Computed values

Within DFT (LDA), BaI2 (space group Pnma, no. 62) is found to have a highest zone-centre vibration of the computed cell of 119.6 cm⁻¹.